Simulation summary

| Crystal | Symmetry | System | Method | Result | experiment |
|---|---|---|---|---|---|
| hexagonal PbZn2N(0001) surface | P63/mmc, hexagonal | - | r2SCAN meta-GGA | E_surf 0.45 J m⁻² | - |
| hexagonal AlNb3Mg2B12 | P6/mmm, hexagonal | spin-orbit: if heavy | r²SCAN with the coupling to phonons | Sommerfeld coefficient γ (r2SCAN, SOC-corrected where applicable) 16.26 mJ/(mol K²) | - |
| orthorhombic AlGa2As3(310) surface | Cmc21, orthorhombic | - | r2SCAN meta-GGA | E_surf 0.66 J m⁻² | - |
| Tl8Cd3Zn9Te16 | P2 | - | r2SCAN meta-GGA | computed energy band gap 0.90 eV | - |
| rhombohedral La2SbTe | R-3m, rhombohedral | - | r²SCAN+rVV10 | formation energy -1.72 eV/atom | - |
| tetragonal Be2ZnHgTe4 | I-4, tetragonal | - | HSE06 with spin-orbit coupling where it matters, averaged at 300 K, over all directions | average hole effective mass (HSE06) 0.44 m_0 | - |
| rhombohedral AlMg3N3 | R3m, rhombohedral | - | r²SCAN with the gap of HSE06, with independent particles | thin-film extinction coefficient (k) at λ = 193 nm 1.09; film refractive index at 193 nm 2.36 | - |
| tetragonal Pb4CaSe5 | I4/mmm, tetragonal | - | r²SCAN+rVV10 | K_0 54 GPa | - |
| monoclinic MoPb2O4 | Pc, monoclinic | - | r²SCAN+U | formation energy -1.58 eV/atom | - |
| cubic potassium metatantalate | - | - | a symmetry test for piezoelectricity | highest piezoelectric coupling k² for thickness-longitudinal vibration 0.0 %; maximum longitudinal piezoelectric coefficient d_33 0.0 pC/N; magnitude of the longitudinal piezoelectric coefficient d_33 along c 0.0 pC/N; largest e_33 over all crystal orientations 0.00 C m⁻²; largest thin-film transverse piezoelectric coefficient e31,f 0.00 C m⁻²; piezoelectric voltage coefficient g_33 along the direction of its maximum 0.0 mV m/N | - |
| Pb6ZrO8 | P21/c | - | r2SCAN meta-GGA | volume 19.7 Å³ per atom | - |
| rhombohedral SnCoFeTa2Sb | R3m, rhombohedral | temperature: 300 | r²SCAN+rVV10 | largest eigenvalue of κ_lat (r2SCAN, phonon BTE, T = 300 K) 24.76 W m⁻¹ K⁻¹; isotopically pure average lattice thermal conductivity at 300 K (r2SCAN, BTE) 25.15 W m⁻¹ K⁻¹; four-phonon contribution to the total scattering rate of heat-carrying phonons at 300 K (BTE, r2SCAN) 2.8 %; thermal-conductivity-weighted median phonon mean free path at 300 K from r2SCAN BTE calculations 65.4 nm; lattice thermal conductivity along the a axis at 300 K from the Boltzmann transport equation with r2SCAN 24.76 W m⁻¹ K⁻¹; lattice contribution to the thermal conductivity along b at 300 K (Boltzmann transport, r2SCAN meta-GGA) 24.76 W m⁻¹ K⁻¹ | - |
| monoclinic GeSiB5(20-1) surface | C2, monoclinic | - | r²SCAN+rVV10 | E_surf 2.19 J m⁻² | - |
| orthorhombic TiCu2O4 | Imma, orthorhombic | - | a learned potential, on a structure that the potential relaxed and DFT didn't | V_MLIP (MLIP-relaxed geometry, not DFT-relaxed) 10.62 Å³ per atom; energy of formation ΔE_f from a machine-learned interatomic potential at the geometry optimized with that potential rather than DFT -1.748 eV/atom; MLIP energy above competing phases (MLIP-relaxed structure, no DFT relaxation) 88 meV/atom | - |
| tetragonal WBaS4 | I41/a, tetragonal | gap: G0W0, wavelength: 589, thickness: 500 | r²SCAN with independent particles and G0W0's gap, at 589 nm | refractive index at 589 nm (for photon energies below the direct gap) 2.55; birefringence at 589 nm (if below the direct band gap) 0.027 | - |
| trigonal W2ZrN4 | P-3m1, trigonal | - | r2SCAN meta-GGA | computed energy band gap 0.00 eV | - |
| orthorhombic Bi2Mn2CaSrH2(012) surface | Pmma, orthorhombic | - | r2SCAN meta-GGA | E_surf 0.58 J m⁻² | - |
| trigonal In3ScNa2Te6 | P-3m1, trigonal | - | r²SCAN+rVV10 | volume 29.2 Å³ per atom | - |
| monoclinic Ta3Y2NdO12 | C2/c, monoclinic | - | r2SCAN meta-GGA | formation energy -3.53 eV/atom | - |
| orthorhombic MnPbGeO5 | Pbam, orthorhombic | - | r²SCAN+U | K_0 156 GPa | - |
| MgV2B6 | P6/mmm | - | r2SCAN meta-GGA | total magnetic moment per atom 0.00 Bohr magnetons per atom | - |
| tetragonal Be3ZnSe4 | I-42m, tetragonal | - | r2SCAN meta-GGA | ρ 4.59 g/cm3; energy relative to competing phases 15 meV/atom; cohesive energy 3.77 eV/atom | - |
| orthorhombic Ir3CdO8 | Cmmm, orthorhombic | - | r2SCAN meta-GGA | ρ 10.03 g/cm3; energy relative to competing phases 63 meV/atom; cohesive energy 4.66 eV/atom; electronic density of states at the Fermi level N(E_F) 0.46 per eV per atom | - |
| rhombohedral Y2Si7O2 | R-3m, rhombohedral | - | r2SCAN meta-GGA | K_0 105 GPa | - |
| hexagonal HfMg2B6(0001) surface | P6/mmm, hexagonal | - | r2SCAN meta-GGA | E_surf 1.84 J m⁻² | - |
| SnPTe3 | R-3 | - | r2SCAN meta-GGA | ρ 5.00 g/cm3; energy relative to competing phases 72 meV/atom; cohesive energy 2.73 eV/atom | SnPTe3 (phase not stated): density = 6.18 g/cm³ |
| NiPdSi | P-62m | (20-21) surface, no spin | r2SCAN meta-GGA | WF 4.80 eV | - |
| monoclinic C5H8ON2F4 | C2/c, monoclinic | - | HSE06+D3 | computed direct band gap 6.77 eV; ρ 1.67 g/cm3; energy relative to competing phases 727 meV/atom | - |
| hexagonal AlNbTiB6 | P-6m2, hexagonal | - | phonons alone in r²SCAN, at 300 K | electronic mean free path ℓ at T = 300 K calculated with r²SCAN 13.2 nm | - |
| tetragonal Sc2LiO3 | I4/mmm, tetragonal | - | r2SCAN meta-GGA | ρ 3.91 g/cm3; energy relative to competing phases 57 meV/atom; cohesive energy 6.21 eV/atom; electronic density of states at the Fermi level N(E_F) 0.22 per eV per atom | - |
| Al2TiO5 | Cc | temperature: 300 | HSE06 hybrid DFT | maximum directional lattice thermal conductivity κ_lat at T = 300 K (BTE with HSE06 force constants) 11.57 W m⁻¹ K⁻¹; average isotopically pure lattice thermal conductivity at 300 K (BTE, HSE06) 11.13 W m⁻¹ K⁻¹; relative contribution of four-phonon processes to the scattering of heat-carrying modes at 300 K, from the Boltzmann transport equation with HSE06 5.2 %; Λ_50 at 300 K (phonon BTE, HSE06) 45.3 nm; HSE06 lattice thermal conductivity in the a direction at 300 K from the phonon BTE 10.77 W m⁻¹ K⁻¹; HSE06 phonon thermal conductivity in the b direction at 300 K from Boltzmann transport theory 11.23 W m⁻¹ K⁻¹ | Al2TiO5 (tialite, Cmcm): thermal conductivity = 2 W/(m K) (ceramic, sintered at 1500 C, density only 2.9-3.0 g/cm3) |
| rhombohedral NbTiN2 | R-3m, rhombohedral | - | the RPA on the rivals' mixture (on r²SCAN's orbitals) | RPA energy with respect to decomposition products 58 meV/atom | - |